At the PET-OMAD-S (machine-learned potential) level, Al1 Hf1 Ir1 Os1 (F-43m, no. 216) shows a volume of 15.2 Å³ per atom.